Task: estimate the r²SCAN+rVV10 result for a (20-1)-oriented monoclinic Sb3Te2Se2 surface [C2/m, monoclinic].
Answer: work function 4.1 eV

Task: estimate the r2SCAN result for a (131)-oriented orthorhombic LaNi4Pt surface [Cmmm, orthorhombic].
Answer: work function 3.9 eV

Task: estimate the r²SCAN+rVV10 result for a (101)-oriented orthorhombic Ba3Pt4Sb4 surface [Immm, orthorhombic].
Answer: work function 2.2 eV

Q: What does r2SCAN give for a (110)-oriented cubic ScMo surface [Pm-3m, cubic]?
A: The work function is 3.4 eV.

Q: What does r²SCAN+rVV10 give for a (331)-oriented L21 Ru2VGe surface?
A: The work function is 4.4 eV.

Q: What does r2SCAN give for a (10-12)-oriented hexagonal PrNiZn surface [P-62m, hexagonal] (non-spin-polarized)?
A: The work function is 3.1 eV.

Q: What does r2SCAN give for a (110)-oriented cubic Ca3InO surface [Pm-3m, cubic]?
A: The work function is 2.5 eV.

Task: estimate the r2SCAN result for a (11-21)-oriented hexagonal WGe2 surface [P6222, hexagonal].
Answer: work function 4.5 eV

Task: estimate the r2SCAN result for a (321)-oriented body-centered cubic V surface.
Answer: work function 4.2 eV
In experiments on V (Im-3m), the work function is 4.44 eV (contact potential).

Task: estimate the r2SCAN result for a (105)-oriented tetragonal Ir5ZnGa4 surface [P4/mmm, tetragonal].
Answer: work function 5.0 eV

Q: What does r²SCAN+rVV10 give for a (001)-oriented tetragonal Sc2S surface [P4/nmm, tetragonal]?
A: The work function is 3.6 eV.

Q: What does PBEsol give for a (0001)-oriented trigonal CrTi2O6 surface [P-31m, trigonal]?
A: The work function is 6.7 eV.